Computed values

non-crystalline Hf<sub>0.9</sub>Al<sub>0.05</sub>La<sub>0.05</sub>O<sub>0.78</sub>N<sub>0.78</sub> by r2SCAN+rVV10 (remark: a learned potential made the glass) => harmonic c<sub>V</sub> at 100 K 0.111 kJ/(kg K), harmonic c<sub>V</sub> at 150 K 0.160 kJ/(kg K), harmonic c<sub>V</sub> at 200 K 0.199 kJ/(kg K), harmonic c<sub>V</sub> at 250 K 0.229 kJ/(kg K), harmonic c<sub>V</sub> at 300 K 0.251 kJ/(kg K), harmonic c<sub>V</sub> at 400 K 0.280 kJ/(kg K)
non-crystalline As<sub>24</sub>Te<sub>76</sub> by r2SCAN+D3 (remark: a learned potential made the glass) => E<sub>form</sub> 0.121 eV/atom
amorphous Si63Li25Na12 oxide by r2SCAN+rVV10 (remark: a learned potential made the glass; this method failed its lab check; its conductivities tend to be low) => AF thermal conductivity at 600 K 1.11 W/m·K
amorphous Si43Y26Al24B7 oxide by r2SCAN+rVV10 (remark: a learned potential made the glass) => mean Born effective charge of aluminum 2.78 e, mean Born effective charge of boron 2.20 e, mean Born effective charge of oxygen -1.82 e, mean Born effective charge of silicon 3.19 e, mean Born effective charge of yttrium 3.61 e